We ran r2SCAN+rVV10 on C5FeO5 (space group C2/c) (at 2 GPa) (remark: doubtful) and found that its directional harmonic mean hole mass ⟨1/m<sub>h</sub>*⟩⁻¹ is 5.286 m₀.